Simulation summary

1. HfZr2SnSe8 (space group C2/m, monoclinic), isolated sheet, layer count 1: PBE+D3(BJ) ionization potential (IP) 5.65 eV
2. Pb2O3 (space group P21/c), (010) surface, 11.5 Å film: r2SCAN meta-GGA electron affinity 4.16 eV
3. Mg4ZnO5 (space group R-3m), Ag substituting for Mg (site 2 of 2), 1 in 16: DFT (PBE) net magnetic moment of the simulation cell (spin only) 1 μ_B, highest spin magnetic moment among all atomic sites 0.392 μ_B
4. ordered In0.5Ga0.5As0.25Sb0.75 (space group P1, triclinic), point defect Ti_Ga (next to 4 Sb), site fraction 1/8: DFT (PBEsol) (remark: doubtful: the moment doesn't fit the electron count, so bands are partly filled on this k-mesh) net magnetic moment of the simulation cell (spin only) 0.750 μ_B, highest spin magnetic moment among all atomic sites 0.581 μ_B